the aqueous cleavage of the Si-O bond of SiH-O at a corner of the cage Si4O6, whose other corners bear H (a cluster model of hydrogen silsesquioxane) by water (helped by H3PO4), 3 further explicit waters, etchant at 1 mol/L, associative path; PBE0-D3(BJ)/SMD//B3LYP-D4 (remark: this method missed its lab check; the change with temperature is unreliable; a lower path may exist); log10 k (Eyring, per bond, k in s⁻¹, 80 °C, 1 M etchant): 2.8; log10 k (Eyring, per bond, k in s⁻¹, 160 °C, 1 M etchant): 2.8
AlCl3I adsorbed on θ-CuAl2(001) with Al termination; rev-vdW-DF2 (remark: some starts fell apart, so it may be short-lived); shortest Al(adsorbate)–Al(surface) bond length: 2.63 Å; shortest Cl–Al bond length between adsorbate and surface: 2.28 Å; shortest I–Al bond length between adsorbate and surface: 2.82 Å; length of the longest Al-Cl bond within the adsorbed species: 2.52 Å; intra-adsorbate Al–I bond length: 2.72 Å
Al5Mo in R-3c, Mo interstitial; DFT (r2SCAN) (remark: a host atom left its site as it relaxed; may depend on the cell's size); ΔV_rel, 192-site supercell: 26.0 Å^3; separation between the defect atom and its nearest Al neighbour: 2.32 Å
surface reaction Al(N(CH3)2)(acac)(ads) → Al(acac)(ads) + N(CH3)2(ads) on the Al/Ni termination of NiAl(110), acac: acetylacetonate; RPBE//rev-vdW-DF2 (remark: this method puts whole depositions too far uphill); ΔE_rxn (species adsorbed separately): 0.88 eV
wurtzite GaN with Y on 33.3% of the cation sites, (0001) film at 0% biaxial strain, one quasi-random Ga32Y16N48 cell, uniform polarization reversal through the layered hexagonal structure; HSE06 on r2SCAN+rVV10 geometries; computed energy band gap (at the transition state): 2.7 eV
Au in Fm-3m, suspended (111)-oriented film, 3.1 nm in thickness,, 13 ML, T = 300 K, I ∥ [1-21]; DFT (r2SCAN) (remark: not checked against measurements); width-normalised Sharvin conductance GSh/W: 33.4 G₀/nm; ballistic conductance normalised to cross-sectional area: 0.835 ×10¹⁵ S/m²; ballistic conductance per unit area relative to bulk: 0.964; conductivity relative to bulk at the same constant relaxation time: 0.952
gas-phase reaction SiF3(OtBu) → SiF3 + OtBu; PBE0-D3(BJ) (remark: not checked against measurements); bond dissociation enthalpy at 298 K: 506.3 kJ mol⁻¹; reaction entropy at 298 K and 1 bar: 181 J/(mol K)
[Ti(OH)4(H2O)2](aq) + C3H7NO2 ⇌ [Ti(C3H6NO2)(OH)3(H2O)](aq) + 2 H2O, ligand, in any protonation state: β-alaninate; DLPNO-CCSD(T)/CBS//B3LYP-D4 plus ωB97M-V/SMD solvation with no outer waters (remark: not checked against measurements, and ωB97M-V/SMD's mean absolute error on binding constants is 8.1 log units); log10(Keq) at T = 25 °C: 6.7